Simulation summary

Compound & Space group & Case & Theory & Result & lab value \\
\hline
Mo2Te3S & - & sheet & r2SCAN & lattice constant a 3.460 Å; unit cell dimension b 5.981 Å; average nearest-neighbour interatomic distance 2.566 Å; separation of the outermost nuclei along the surface normal 3.727 Å; shortest S–X distance (X in the first shell) 2.405 Å; longest S–neighbour distance in the first coordination sphere 2.432 Å & - \\
rhombohedral CsGa$_{7}$ & R$\bar{3}$m, #166 & +2% uniaxial strain along [0001] & r2SCAN & lattice constant a 6.620 Å; cell length c 29.53 Å; D$_{calc}$ 5.521 g/cm3; average nearest-neighbour interatomic distance 2.739 Å; shortest Cs–X distance (X in the first shell) 3.839 Å; longest Cs–neighbour distance in the first coordination sphere 4.376 Å & unstrained CsGa7 (R-3m): a = 6.62, c = 29.045 Å \\
orthorhombic Fe$_{2}$CoNi & Pmmm, #47 & - & PBEsol & lattice constant a 2.481 Å; unit cell dimension b 3.478 Å; cell length c 4.997 Å; D$_{calc}$ 8.831 g/cm3; average nearest-neighbour interatomic distance 2.473 Å & - \\
monoclinic ScInAl$_{2}$N$_{4}$ & Pm, #6 & - & PBE & lattice constant a 5.439 Å; unit cell dimension b 3.323 Å; cell length c 5.706 Å; D$_{calc}$ 4.344 g/cm3; average nearest-neighbour interatomic distance 1.958 Å; interaxial angle β in the conventional cell 90.05 deg & - \\
Ga5AlP6 & P3m1 & - & PBE & lattice constant a 3.881 Å; cell length c 19.18 Å; D$_{calc}$ 3.727 g/cm3; average nearest-neighbour interatomic distance 2.381 Å; shortest P–X distance (X in the first shell) 2.377 Å; longest P–neighbour distance in the first coordination sphere 2.394 Å & - \\
tetragonal Tl$_{3}$GeF$_{7}$ & P4/mbm, #127 & -1.6% biaxial strain in the (001) plane & r2SCAN & lattice constant a 7.822 Å; cell length c 6.044 Å; D$_{calc}$ 7.354 g/cm3; average nearest-neighbour interatomic distance 2.169 Å; shortest Ge–X distance (X in the first shell) 1.803 Å; longest Ge–neighbour distance in the first coordination sphere 1.811 Å & - \\
W2PtNi & Pmmm & +1% biaxial strain in the (001) plane & PBE & lattice constant a 2.728 Å; unit cell dimension b 4.035 Å; cell length c 5.377 Å; D$_{calc}$ 17.43 g/cm3; average nearest-neighbour interatomic distance 2.620 Å; shortest Ni–X distance (X in the first shell) 2.689 Å & - \\
rhombohedral ordered Na$_{0.8}$Li$_{0.2}$F & R$\bar{3}$m, #166 & - & PBEsol & lattice constant a 3.185 Å; cell length c 39.27 Å; D$_{calc}$ 2.800 g/cm3; average nearest-neighbour interatomic distance 2.244 Å & - \\
cubic SrBaTi$_{2}$O$_{6}$ & Fm$\bar{3}$m, #225 & - & PBE & lattice constant a 7.966 Å; D$_{calc}$ 5.475 g/cm3; average nearest-neighbour interatomic distance 2.156 Å & - \\
hexagonal Cd$_{2}$AsI & P$\bar{6}$m2, #187 & - & r2SCAN & lattice constant a 4.166 Å; cell length c 7.304 Å; D$_{calc}$ 6.454 g/cm3; average nearest-neighbour interatomic distance 2.921 Å & - \\
Mg2FeClBr5 & P3m1 & - & rVV10 & lattice constant a 3.797 Å; cell length c 18.38 Å; D$_{calc}$ 3.904 g/cm3; average nearest-neighbour interatomic distance 2.645 Å & - \\
monoclinic ordered WS$_{0.75}$Se$_{1.25}$ & Cm, #8 & -3% uniaxial strain along [010] & PBE+D3(BJ) & lattice constant a 25.83 Å; unit cell dimension b 3.133 Å; cell length c 5.617 Å; D$_{calc}$ 9.164 g/cm3; average nearest-neighbour interatomic distance 2.450 Å; shortest Se–X distance (X in the first shell) 2.512 Å & - \\
orthorhombic Sc$_{4}$Mn$_{2}$In$_{5}$ & Ibam, #72 & - & PBE & lattice constant a 9.093 Å; unit cell dimension b 18.59 Å; cell length c 5.615 Å & - \\
tetragonal W$_{2}$Si$_{3}$C$_{5}$ & I$\bar{4}$m2, #119 & - & r2SCAN & lattice constant a 3.147 Å; cell length c 23.06 Å; D$_{calc}$ 7.442 g/cm3; average nearest-neighbour interatomic distance 1.925 Å; shortest W–X distance (X in the first shell) 1.987 Å; longest W–neighbour distance in the first coordination sphere 2.070 Å & - \\
alpha-quartz SiO$_{2}$ & P3$_{2}$21, #154 & -1.5% biaxial strain in the (0001) plane & PBEsol & lattice constant a 4.884 Å; cell length c 5.468 Å; D$_{calc}$ 2.650 g/cm3; average nearest-neighbour interatomic distance 1.620 Å; shortest O–X distance (X in the first shell) 1.620 Å; longest O–neighbour distance in the first coordination sphere 1.625 Å & unstrained SiO2 (low quartz (α quartz), P3121): a = 4.913, c = 5.405 Å; unstrained SiO2 (quartz, P3121): density = 2.6 g/cm³ (citrine variety) \\
tetragonal SnAl$_{2}$HfO$_{6}$ & P4/mmm, #123 & at 4 GPa & PBE & lattice constant a 3.686 Å; cell length c 7.459 Å; D$_{calc}$ 7.328 g/cm3; average nearest-neighbour interatomic distance 1.986 Å; shortest Al–X distance (X in the first shell) 1.829 Å; longest Al–neighbour distance in the first coordination sphere 1.900 Å & - \\